| formula | space group | theory | result |
|---|---|---|---|
| trigonal AlCNSi | P3m1 | HSE06 hybrid DFT | computed smallest direct gap 5.36 eV |
| BeZrN2 | P21/c | DFT (PBE) | computed smallest direct gap 2.10 eV |
| (C4H4N2)(C2Cl2) | Pmmm | r2SCAN+D4 | computed smallest direct gap 2.18 eV |
| monoclinic BrCuSe₂ | P2₁/c | HSE06 hybrid DFT | computed smallest direct gap 1.68 eV |
| tetragonal CsCuO | I4/mmm | r2SCAN meta-GGA | computed smallest direct gap 1.30 eV |
| CsNa2MnS4 | I-42m | DFT (PBE) | computed smallest direct gap 0.95 eV |
| monoclinic AuBr₆CuNa₂ | Cm | HSE06 hybrid DFT | computed smallest direct gap 0.36 eV |
| hexagonal ordered Sr₀.₅Ca₀.₅CuP | P6₃/mmc | HSE06 hybrid DFT | computed smallest direct gap 1.20 eV; ρ_calc 4.44 g/cm3; E_compound − E_competing phases 14 meV/atom |